Simulation summary

r2SCAN predicts that the (10-10) facet of Ti3MoRh2 (space group P-3m1) (3.8 Å thick film) has a surface energy of 2.6 J/m2.

r2SCAN predicts that the (010) facet of Cu2Ni3Sn2 (space group Cm) (9.7 Å thick film) has a surface energy of 1.3 J/m2.